DFT results

Q: What does DFT (r2SCAN) give for Ta₂Nb₂CN₃ (11-20) (P3m1) (7.5-Å-thick slab)?
A: The DOS within ~0.2 eV of EF is 0.510 states/eV per atom.

Q: What does DFT (PBEsol) give for ordered Al₀.₅Ga₀.₅P (Cm)?
A: The mean separation ⟨d⟩ between aluminum and its 4 closest neighbors is 2.363 angstrom.